ZrNi4As2 (space group P4_2/mnm), (001) surface plane, 9.3 Å film | DFT-PBEsol | work function: 4.57 eV
NbNiSi (space group F-43m) | DFT (LDA) | density of states within about 0.2 eV of the Fermi level: 0.898 states/eV per atom | mean Fermi velocity: 3.231 10⁵ m/s